Simulation summary

1. GaIr3 (Imm2): DFT-r2SCAN mean imaginary part of the interband dielectric function from 800 to 2500 nm 43